{"formula": "baddeleyite-type hafnium dioxide", "case": "Co substituting for Hf, spin-3/2 center with charge -2 and roughly C1 symmetry", "xc": "PBEsol on HSE06 geometries", "total spin population on the Co atoms [electrons]": 2.60, "total spin population on the Hf atoms [electrons]": 0.03, "total spin population on the O atoms [electrons]": 0.37}